{"compound": "Sn6GeSi5", "space_group": "P3m1", "system": "+1.5% equibiaxial strain in (11-20)", "method": "GFN1-xTB (tight binding)", "energy relative to the unstrained cell [meV/atom]": 4.346, "mean in-plane stress, positive in tension [GPa]": 1.694}
{"compound": "PbCdSe2", "space_group": "P3m1", "system": "at 8 GPa", "method": "TM", "electron effective mass [m_e]": 0.75}
{"compound": "CdErCsTe3", "space_group": "Cmcm", "method": "r²SCAN", "largest spin moment on one atom [μB]": 2.842}
{"compound": "ordered Mg0.2Cd0.8S0.6Te0.1Se0.3", "space_group": "Pm", "system": "under an applied pressure of 2 GPa", "method": "r²SCAN", "hole mass (harmonic mean over directions) [m_e]": 0.528}